Simulation summary

BiSeCl in Pnma by r2SCAN → conduction-band effective mass 0.42 m₀
monoclinic GePd2Se6Si in Cm, monoclinic by rev-vdW-DF2 → conduction-band effective mass 0.31 m₀
Cs3NaTe4 in Immm by HSE06 → conduction-band effective mass 0.27 m₀
rhombohedral KNbO3 in R3m, rhombohedral by r2SCAN → conduction-band effective mass 0.79 m₀
Pb2GeBr6 in P-31m by vdW-DF2 → conduction-band effective mass 0.42 m₀
triclinic BH3Na in P-1, triclinic by r2SCAN+D3(BJ) → conduction-band effective mass 0.65 m₀
orthorhombic CaO8SrY4 in Amm2, orthorhombic by r2SCAN → conduction-band effective mass 0.75 m₀
monoclinic AlGa2P3Si3 in Cm, monoclinic by PBEsol (remark: doubtful) → conduction-band effective mass 0.32 m₀
orthorhombic As2Au3Ba6Sb in Immm, orthorhombic by r2SCAN (remark: doubtful) → conduction-band effective mass 0.17 m₀
Sr4Sb2O in I4mm by r2SCAN → conduction-band effective mass 0.24 m₀
monoclinic CdPb3SSe3 in Cm, monoclinic by r2SCAN (remark: doubtful) → conduction-band effective mass 0.24 m₀
orthorhombic AlGaInN3 in Pmn21, orthorhombic by r2SCAN → conduction-band effective mass 0.19 m₀
orthorhombic Ba2GeMg2Si in Pmc21, orthorhombic by r2SCAN (remark: doubtful: the gap is so narrow that the bands may be inverted) → conduction-band effective mass 2.08 m₀
Sr2HfZrO6 in P4/m by BLYP → conduction-band effective mass 0.54 m₀
orthorhombic In2SSe in Imm2, orthorhombic by mTASK → conduction-band effective mass 0.22 m₀
tetragonal Ga2S4Sr in I422, tetragonal by MS1 → conduction-band effective mass 0.45 m₀
monoclinic Al2S2Se in C2/m, monoclinic, 2D sheet, 4-layer-thick film by r2SCAN+D3(BJ) (remark: doubtful) → conduction-band effective mass 0.65 m₀
rhombohedral Ga2LaLuO6 in R32, rhombohedral by PBEsol → conduction-band effective mass 0.42 m₀
orthorhombic Au2S4SnSr in I222, orthorhombic by BEEF-vdW → conduction-band effective mass 0.52 m₀
monoclinic At7IPb4 in Cm, monoclinic by r2SCAN → conduction-band effective mass 0.24 m₀
tetragonal Ag2KPSe4 in I-42m, tetragonal by MS0 → conduction-band effective mass 0.18 m₀
trigonal CI2Y2 in P-3m1, trigonal, 2D sheet, 1-layer slab by HSE06+D3 → conduction-band effective mass 0.34 m₀
LaYbS3 in Cmcm by PBEsol → conduction-band effective mass 0.53 m₀
trigonal H6IrLiRb2 in P-3m1, trigonal by HSEsol+SOC → conduction-band effective mass 0.98 m₀
monoclinic AuClCsF2 in C2/m, monoclinic by r2SCAN (remark: doubtful) → conduction-band effective mass 6.52 m₀
monoclinic As6Mg4NbSb in Cm, monoclinic by HLE17 → conduction-band effective mass 0.57 m₀
tetragonal Cs2O4RbTc in I-42m, tetragonal by r2SCAN → conduction-band effective mass 1.52 m₀
InGa2AlO6 in R-3 by PBEsol+D3 → conduction-band effective mass 0.27 m₀
tetragonal O7Si2Y2 in P43212, tetragonal by TM → conduction-band effective mass 0.83 m₀
orthorhombic CSi in Cmc21, orthorhombic by GFN1-xTB (tight binding) (remark: doubtful) → conduction-band effective mass 0.59 m₀; vs experimental value: CSi (α, wurtzite, P63mc): electron mass = 0.6 m_e
tetragonal HgS2Zn in I-42d, tetragonal by PBEsol → conduction-band effective mass 0.07 m₀
orthorhombic HgS2Se2Zn3 in Pmm2, orthorhombic by r2SCAN → conduction-band effective mass 0.12 m₀